MoV₂O₈ [Cm, No. 8] by rVV10 → orientationally averaged effective hole mass (harmonic average) 2.697 m₀
In₂GaLi₃O₆ [C2/m, No. 12] by DFT (PBE) (remark: doubtful) → orientationally averaged effective hole mass (harmonic average) 1.596 m₀
ordered Na₀.₂₅Li₀.₇₅H [Pm-3m, No. 221] by DFT (PBEsol) (remark: doubtful) → orientationally averaged effective hole mass (harmonic average) 0.641 m₀
As₄S₂Se₂BrCl₃ [Pm, No. 6] by PBE+D3(BJ) (remark: doubtful) → orientationally averaged effective hole mass (harmonic average) 1.116 m₀
ZrHfCs₄Br₁₂ [R-3m, No. 166] by r2SCAN meta-GGA (remark: doubtful) → orientationally averaged effective hole mass (harmonic average) 1.268 m₀
quartz-type GeO₂ by DFT (PBEsol) (remark: doubtful) → orientationally averaged effective hole mass (harmonic average) 5.216 m₀
GaAl3B2As6 [Cm] by DFT (PBE) → orientationally averaged effective hole mass (harmonic average) 0.203 m₀
ordered Sn₀.₂₅Si₀.₇₅O₂ [C2/m, No. 12] by DFT (PBE) → orientationally averaged effective hole mass (harmonic average) 1.374 m₀
Sn₄Sr₂PbBaO₁₂ [I4/mmm, No. 139] by mBJ (remark: doubtful) → orientationally averaged effective hole mass (harmonic average) 1.412 m₀
WS2 [P63/mmc], sheet, 1 layer by GLLB-SC → orientationally averaged effective hole mass (harmonic average) 0.411 m₀
ordered GaTe₀.₅Se₀.₅ [Cm, No. 8] by GLLB-SC → orientationally averaged effective hole mass (harmonic average) 0.349 m₀
ordered InSe₀.₇₅S₀.₂₅ [C2/m, No. 12] by PBE+D3(BJ) → orientationally averaged effective hole mass (harmonic average) 0.156 m₀
TiZrHfGeO₈ [I-4, No. 82] by r2SCAN meta-GGA → orientationally averaged effective hole mass (harmonic average) 2.150 m₀, Voigt–Reuss–Hill shear modulus 56.45 GPa, polycrystalline Young's modulus (Hill) 156.3 GPa, C11 410.0 GPa, C12 191.3 GPa, C13 130.9 GPa
SnMg₄SiO₈ [F-43m, No. 216] by DFT-LDA → orientationally averaged effective hole mass (harmonic average) 2.955 m₀, enthalpy of mixing ΔH_mix from the Fd-3m end members Mg₂SiO₄ and Mg₂SnO₄ 26.84 meV atom⁻¹
Pb₂KCs₃O₆ [Pm, No. 6] by DFT-LDA (remark: doubtful) → orientationally averaged effective hole mass (harmonic average) 2.279 m₀
ZrHfBr₃Cl₅ [P1, No. 1] by rVV10 (remark: doubtful) → orientationally averaged effective hole mass (harmonic average) 3.052 m₀